{"formula": "clean Si(111)-2×2 with adatoms", "case": "band of the antisymmetric deformation of CH3 bonded to Si (2 modes per cell) at the reacting site after the step SiH3CH3(g) → SiH2CH3* + H* (at an adatom and the nearest rest atom (bare Si and bare Si)), A_cell = 1.5 nm²", "xc": "r²SCAN+rVV10", "remark": "the product may have lower forms", "ω_harm (intensity-weighted mean) [cm-1]": 1438, "harmonic vibrational frequency upon H-to-D isotopic substitution [cm-1]": 1038}
{"formula": "IGZO", "sg": "P2/m, No. 10", "case": "O_i–Al_Zn pair, Ga and Zn ordered in rows, charge -1, C1 symmetry, further mode above the host's phonon bands: the only one, largest on an O with 2 Ga and 1 Zn as neighbours", "xc": "DFT-r2SCAN", "remark": "further local modes may be missing", "harmonic vibrational wavenumber [cm-1]": 788}
{"formula": "gaseous GaH(OH)⁻", "case": "singlet, anion of: hydrido(hydroxo)gallium", "xc": "ωB97X-D3(BJ)", "vibrational wavenumber in the harmonic approximation (mode 1 out of 6, lowest first) [cm-1]": 502, "vibrational wavenumber in the harmonic approximation (mode 2 out of 6, lowest first) [cm-1]": 506, "vibrational wavenumber in the harmonic approximation (mode 3 out of 6, lowest first) [cm-1]": 569, "vibrational wavenumber in the harmonic approximation (mode 4 out of 6, lowest first) [cm-1]": 802, "vibrational wavenumber in the harmonic approximation (mode 5 out of 6, lowest first) [cm-1]": 1205, "vibrational wavenumber in the harmonic approximation (mode 6 out of 6, lowest first) [cm-1]": 3897}
{"formula": "germanium", "case": "P_Ge–N_Ge pair, at the measured lattice, charge 0, C3v symmetry, local vibrational mode: the highest of 3, 2-fold degenerate", "xc": "DFT-r2SCAN", "harmonic vibrational wavenumber [cm-1]": 577, "harmonic frequency calculated in the 64-atom host supercell with one k-point [cm-1]": 592, "harmonic LVM frequency (defect nitrogen as ¹⁵N instead of ¹⁴N) [cm-1]": 559}
{"formula": "hydroxylated monoclinic HfO2(-111) slab carrying 2.3 bridging and 2.3 terminal OH groups per square nanometer", "case": "band of the Hf-O stretch of OH bonded to two Hf (mixed with the skeletal bend at Hf bonded to three Cl and three O; one mode per cell) at the reacting site before the step O-H* + O-HfCl3* → (O)2HfCl2* + HCl (earlier: HfCl4 binds at O-H and loses Cl as HCl), A_cell = 1.3 nm²", "xc": "rev-vdW-DF2", "remark": "such values missed their lab check in r2SCAN+rVV10; less sure, as it couples to atoms that were held", "ω_harm [cm-1]": 421}
{"formula": "4H-SiC", "sg": "P63mc", "case": "interstitial H next to interstitial O, 4H polytype, charge -1, Cs symmetry, local vibrational mode: the 2nd highest of 4", "xc": "HSE06 at r²SCAN's lattice", "remark": "the structure may be metastable in r2SCAN", "harmonic vibrational wavenumber [cm-1]": 1461}
{"formula": "gaseous FeF3", "case": "name: iron trifluoride", "xc": "ωB97X-D3(BJ)", "vibrational wavenumber in the harmonic approximation (mode 1 out of 6, lowest first) [cm-1]": 140, "vibrational wavenumber in the harmonic approximation (mode 2 out of 6, lowest first) [cm-1]": 155, "vibrational wavenumber in the harmonic approximation (mode 3 out of 6, lowest first) [cm-1]": 159, "vibrational wavenumber in the harmonic approximation (mode 4 out of 6, lowest first) [cm-1]": 661, "vibrational wavenumber in the harmonic approximation (mode 5 out of 6, lowest first) [cm-1]": 740, "vibrational wavenumber in the harmonic approximation (mode 6 out of 6, lowest first) [cm-1]": 741}
{"formula": "(101)-oriented alpha-cristobalite SiO2 with 4.9 Q3 Si-OH surface sites per nm²", "case": "band of the bend of OH bonded to Si (mixed with the motion of the slab's own bonds; Si-O stretch of OH bonded to Si; the 3rd highest in wavenumber of 3 such; one mode per cell) at the reacting site after the step Mo(CO)6 → Mo(CO)5* + CO, A_cell = 1.6 nm²", "xc": "DFT-PBEsol", "remark": "such values missed their lab check in r2SCAN+rVV10; the product may have lower forms; less sure, as it couples to atoms that were held", "ω_harm [cm-1]": 811}
{"formula": "β-Si3N4(0001) covered with NH2 (6.0 nm⁻²) and NH (6.0 nm⁻²)", "case": "band of the N-H stretch of weakly hydrogen-bonded NH bonded to two Si (one mode per cell) at the reacting site before the step N-HfCl3* + NH3 → N-HfCl2(NH2)* + HCl (earlier: HfCl4 binds at N-H and loses Cl as HCl), A_cell = 1.5 nm²", "xc": "rev-vdW-DF2", "remark": "such values missed their lab check in r2SCAN+rVV10", "ω_harm [cm-1]": 3240}
{"formula": "GaAs(100)-(2×2), ending in As dimers with one H each", "case": "band of the As-H stretch of AsH bonded to As and two Ga (4 modes per cell), A_cell = 1.3 nm²", "xc": "rev-vdW-DF2", "ω_harm (intensity-weighted mean) [cm-1]": 2078}
{"formula": "gaseous ZrI2", "case": "name: zirconium diiodide", "xc": "ωB97X-D3(BJ)", "vibrational wavenumber in the harmonic approximation (mode 1 out of 3, lowest first) [cm-1]": 23, "vibrational wavenumber in the harmonic approximation (mode 2 out of 3, lowest first) [cm-1]": 175, "vibrational wavenumber in the harmonic approximation (mode 3 out of 3, lowest first) [cm-1]": 284}
{"formula": "bare Cu(111)", "case": "band of the symmetric Cu-N stretch of NH bonded to C and two Cu (one mode per cell) at the reacting site after the step aniline → NHPh* + H* (aniline dissociates at a bond to H), 0.9 nm² cell", "xc": "DFT-PBEsol", "remark": "such values missed their lab check in r2SCAN+rVV10; the product may have lower forms", "ω_harm [cm-1]": 347}
{"formula": "gaseous OsS2⁺", "case": "doublet, cation of: osmium disulfide", "xc": "ωB97X-D3(BJ)", "vibrational wavenumber in the harmonic approximation (mode 1 out of 3, lowest first) [cm-1]": 207, "vibrational wavenumber in the harmonic approximation (mode 2 out of 3, lowest first) [cm-1]": 588, "vibrational wavenumber in the harmonic approximation (mode 3 out of 3, lowest first) [cm-1]": 637}
{"formula": "zinc telluride", "case": "H_i–N_Te pair, charge 0, C3v symmetry, local vibrational mode: the 2nd highest of 5, a bend or wag of H across its bond to N, 2-fold degenerate", "xc": "DFT-r2SCAN", "harmonic vibrational wavenumber [cm-1]": 857, "harmonic frequency calculated in the 64-atom host supercell with one k-point [cm-1]": 866, "harmonic frequency with the defect's H replaced by D [cm-1]": 643, "harmonic LVM frequency (defect nitrogen as ¹⁵N instead of ¹⁴N) [cm-1]": 855}
{"formula": "hydroxylated α-Al2O3(0001) with a bridging OH density of 15.3 nm⁻²", "case": "band of the bend of OH bonded to two Al and Mo (the 3rd highest in wavenumber of 4 such; one mode per cell) at the reacting site after the step O-H* + MoOCl4 → O-MoOCl3* + HCl, A_cell = 1.4 nm²", "xc": "r²SCAN+rVV10", "remark": "such values missed their lab check in r2SCAN+rVV10; the product may have lower forms", "ω_harm [cm-1]": 885, "harmonic vibrational frequency upon H-to-D isotopic substitution [cm-1]": 685}
{"formula": "indium phosphide", "case": "V_P–N_P pair, charge +3, Cs symmetry, local vibrational mode: the 2nd highest of 3", "xc": "DFT-r2SCAN", "harmonic vibrational wavenumber [cm-1]": 436, "harmonic frequency calculated in the 64-atom host supercell with one k-point [cm-1]": 436, "harmonic LVM frequency (defect nitrogen as ¹⁵N instead of ¹⁴N) [cm-1]": 422}
{"formula": "clean Ru(0001)", "case": "band of the skeletal bend at N bonded to two C, Hf and Ru (mixed with the rock of CH3 bonded to N; the higher in wavenumber of 2 such; 2 modes per cell) at the reacting site after the step Hf(NMe2)4 → Hf(NMe2)3* + NMe2*, A_cell = 1.0 nm²", "xc": "r²SCAN+rVV10", "remark": "such values missed their lab check in r2SCAN+rVV10; the product may have lower forms", "ω_harm (intensity-weighted mean) [cm-1]": 519, "harmonic vibrational frequency upon H-to-D isotopic substitution [cm-1]": 454}
{"formula": "bixbyite indium oxide", "case": "H_i–C_O pair, charge +1, C1 symmetry, local vibrational mode: the 2nd highest of 6, a bend or wag of H across its bond to C", "xc": "DFT-r2SCAN", "harmonic vibrational wavenumber [cm-1]": 1250, "harmonic frequency with the defect's H replaced by D [cm-1]": 943, "harmonic frequency with ¹³C substituted for ¹²C at the defect C atom [cm-1]": 1246, "harmonic wavenumber after ¹⁶O → ¹⁸O isotopic substitution of one oxygen atom 1.49 Å from the defect's carbon [cm-1]": 1247}
{"formula": "HfZrO4", "sg": "Pc", "case": "vacancy of Zr next to interstitial H, polar orthorhombic phase, Hf and Zr in alternate (001) planes, charge -3, C1 symmetry, local vibrational mode: the highest of 2, mainly a stretch of O-H", "xc": "DFT-r2SCAN", "harmonic vibrational wavenumber [cm-1]": 3713, "harmonic frequency with the defect's H replaced by D [cm-1]": 2703, "harmonic wavenumber after ¹⁶O → ¹⁸O isotopic substitution of one oxygen atom 0.97 Å from the defect's hydrogen [cm-1]": 3700}
{"formula": "gaseous LuF3⁻", "case": "doublet, anion of: lutetium trifluoride", "xc": "ωB97X-D3(BJ)", "vibrational wavenumber in the harmonic approximation (mode 1 out of 6, lowest first) [cm-1]": 128, "vibrational wavenumber in the harmonic approximation (mode 2 out of 6, lowest first) [cm-1]": 136, "vibrational wavenumber in the harmonic approximation (mode 3 out of 6, lowest first) [cm-1]": 140, "vibrational wavenumber in the harmonic approximation (mode 4 out of 6, lowest first) [cm-1]": 499, "vibrational wavenumber in the harmonic approximation (mode 5 out of 6, lowest first) [cm-1]": 500, "vibrational wavenumber in the harmonic approximation (mode 6 out of 6, lowest first) [cm-1]": 522}
{"formula": "rutile germanium dioxide", "case": "H_i–Ga_Ge pair, charge 0, C1 symmetry, local vibrational mode: the 2nd highest of 3, a bend or wag of H across its bond to O", "xc": "HSE06 at r²SCAN's lattice", "harmonic vibrational wavenumber [cm-1]": 1269}
{"formula": "gaseous POF⁺", "case": "doublet, cation of: fluorooxophosphorus", "xc": "ωB97X-D3(BJ)", "vibrational wavenumber in the harmonic approximation (mode 1 out of 3, lowest first) [cm-1]": 303, "vibrational wavenumber in the harmonic approximation (mode 2 out of 3, lowest first) [cm-1]": 971, "vibrational wavenumber in the harmonic approximation (mode 3 out of 3, lowest first) [cm-1]": 1245}
{"formula": "HfSiO4", "sg": "I41/amd", "case": "N on O's site next to interstitial H, charge +2, C1 symmetry, local vibrational mode: the 3rd highest of 4, an asymmetric O-N-Si stretch, in a phonon gap", "xc": "PBEsol at r²SCAN's lattice", "remark": "its lab check passed, but had no case like this", "harmonic vibrational wavenumber [cm-1]": 831}
{"formula": "clean Si0.25Ge0.75(001)-2×1", "case": "band of the Si-Si stretch of SiH2 bonded to two Si (mixed with the Si-Si stretch of SiH3 bonded to Si; motion of the slab's own bonds; one mode per cell) at the reacting site after the step Si2H6(g) → Si2H5* + H* (at the two atoms of one dimer (bare Si and bare Si)), A_cell = 2.5 nm²", "xc": "DFT-PBEsol", "remark": "the product may have lower forms", "ω_harm [cm-1]": 458}